DFT results

* 4H-SiC, Cl–O complex (Cl(C)–O(i)), 4H polytype, charge 0, spin 1/2, on the quasi-cubic site of C, about Cs symmetry, nucleus: C with 4 Si at 1.85 to 1.89 Å, 1.85 Å from the atom with the most spin, mean of 2 alike: PBEsol on HSE06 geometries ¹³C Fermi contact term a 55.9 MHz, ¹³C anisotropic hyperfine parameter b (A∥ = a + 2b) 1.58 MHz, atomic spin population (Voronoi partitioning) 0.034 electrons